Mo2NbHf (space group P4/mmm, no. 123) | r²SCAN | phonon-induced electrical resistivity parallel to the basal plane at room temperature 15.80 micro-ohm cm | phonon-limited resistivity along the c axis at room temperature 16.66 micro-ohm cm | λ 0.931 | electron mean free path at room temperature 4.445 nm
Mo7Nb (space group I4/mmm, no. 139) | r²SCAN | phonon-induced electrical resistivity parallel to the basal plane at room temperature 5.379 micro-ohm cm | phonon-limited resistivity along the c axis at room temperature 5.537 micro-ohm cm | λ 0.336 | electron mean free path at room temperature 14.86 nm
Pt2IrW3 (space group P4/mmm, no. 123) | r²SCAN (remark: doubtful) | phonon-induced electrical resistivity parallel to the basal plane at room temperature 21.38 micro-ohm cm | phonon-limited resistivity along the c axis at room temperature 55.15 micro-ohm cm | λ 0.816 | electron mean free path at room temperature 5.569 nm
La2PTe (space group P4/mmm, no. 123), in the La2AsTe lattice | r²SCAN | phonon-induced electrical resistivity parallel to the basal plane at room temperature 24.96 micro-ohm cm | phonon-limited resistivity along the c axis at room temperature 30.50 micro-ohm cm | λ 0.300 | electron mean free path at room temperature 8.380 nm
WTi3C4 (space group R-3m, no. 166) | GGA-PBEsol | phonon-induced electrical resistivity parallel to the basal plane at room temperature 31.57 micro-ohm cm | phonon-limited resistivity along the c axis at room temperature 25.66 micro-ohm cm | λ 0.615 | electron mean free path at room temperature 6.253 nm
MoWHfTa (space group P4mm, no. 99) | r²SCAN | phonon-induced electrical resistivity parallel to the basal plane at room temperature 15.57 micro-ohm cm | phonon-limited resistivity along the c axis at room temperature 17.99 micro-ohm cm | λ 0.821 | electron mean free path at room temperature 4.069 nm
AuPt2 (space group I4/mmm, no. 139) | GGA-PBEsol | phonon-induced electrical resistivity parallel to the basal plane at room temperature 9.968 micro-ohm cm | phonon-limited resistivity along the c axis at room temperature 11.32 micro-ohm cm | λ 0.345 | electron mean free path at room temperature 8.030 nm
In2AuPd (space group P-3m1, no. 164) | r²SCAN | phonon-induced electrical resistivity parallel to the basal plane at room temperature 7.181 micro-ohm cm | phonon-limited resistivity along the c axis at room temperature 16.89 micro-ohm cm | λ 0.519 | electron mean free path at room temperature 12.29 nm
Al3V2 (space group P4/m, no. 83), in the Ti2Al3 lattice | GGA-PBEsol | phonon-induced electrical resistivity parallel to the basal plane at room temperature 71.99 micro-ohm cm | phonon-limited resistivity along the c axis at room temperature 52.57 micro-ohm cm | λ 0.528 | electron mean free path at room temperature 2.481 nm
Mg3YCa2 (space group P4/mmm, no. 123) | r²SCAN | phonon-induced electrical resistivity parallel to the basal plane at room temperature 20.19 micro-ohm cm | phonon-limited resistivity along the c axis at room temperature 22.41 micro-ohm cm | λ 0.317 | electron mean free path at room temperature 7.239 nm
Ti2HfC (space group P63/mmc), on the lattice of Ti2AlC | r²SCAN | phonon-induced electrical resistivity parallel to the basal plane at room temperature 28.68 micro-ohm cm | phonon-limited resistivity along the c axis at room temperature 49.69 micro-ohm cm | λ 0.965 | electron mean free path at room temperature 5.127 nm
RhMoZr2 (space group P4/mmm, no. 123), in the Zr2MoAg lattice | r²SCAN | phonon-induced electrical resistivity parallel to the basal plane at room temperature 33.23 micro-ohm cm | phonon-limited resistivity along the c axis at room temperature 35.09 micro-ohm cm | λ 0.566 | electron mean free path at room temperature 4.708 nm
GaCoSr (space group P4/nmm, no. 129) | GGA-PBEsol (remark: doubtful) | phonon-induced electrical resistivity parallel to the basal plane at room temperature 47.62 micro-ohm cm | phonon-limited resistivity along the c axis at room temperature 29.11 micro-ohm cm | λ 0.115 | electron mean free path at room temperature 13.37 nm
Ag5Ti (space group P-62m, no. 189), in the ScAg5 lattice | r²SCAN | phonon-induced electrical resistivity parallel to the basal plane at room temperature 31.39 micro-ohm cm | phonon-limited resistivity along the c axis at room temperature 38.58 micro-ohm cm | λ 0.471 | electron mean free path at room temperature 4.373 nm
Ga2Au2YSr (space group P-3m1, no. 164) | r²SCAN | phonon-induced electrical resistivity parallel to the basal plane at room temperature 25.59 micro-ohm cm | phonon-limited resistivity along the c axis at room temperature 39.29 micro-ohm cm | λ 0.387 | electron mean free path at room temperature 6.369 nm
Zn3PtY3Si2 (space group P-62m, no. 189) | r²SCAN | phonon-induced electrical resistivity parallel to the basal plane at room temperature 68.90 micro-ohm cm | phonon-limited resistivity along the c axis at room temperature 63.86 micro-ohm cm | λ 0.477 | electron mean free path at room temperature 4.358 nm